DFT results

a free-standing (001) film of 6 cation layers cut from polar orthorhombic (Pca21) ZrO2, polar axis c, 1×2 cell, with 3 × (OH⁻ added on the positive face and H⁺ added on the negative face) per 53 Å² cell; one-shot HSE06 on r²SCAN+rVV10 orbitals and geometries (remark: not checked against measurements; sensitive to the arrangement of H; the k-mesh can miss a band edge); electron affinity from the bulk CBM at the positive polar surface 2.38 eV; electron affinity E_vac − E_C (bulk E_C, surface with negative bound polarization charge) 1.87 eV
a free-standing (010) film of 4 cation layers cut from polar orthorhombic (Pmn21) HfO2, indexed on a 3.4 × 5.1 × 3.8 Å cell, bare; one-shot HSE06 on r²SCAN+rVV10 orbitals and geometries (remark: not checked against measurements; the k-mesh can miss a band edge); electron affinity E_vac − E_C (bulk E_C, avg. of both faces) 3.12 eV
vacuum-separated Hf0.5Zr0.5O2 (101) slab containing 7 cation planes and constructed from the nonpolar orthorhombic structure (space group Pbcn), indexed on a 4.9 × 5.7 × 5.2 Å cell, Hf and Zr in alternate planes, bare; r²SCAN+rVV10 (remark: not checked against measurements; the k-mesh can miss a band edge); electron affinity E_vac − E_C (bulk E_C, avg. of both faces) 1.94 eV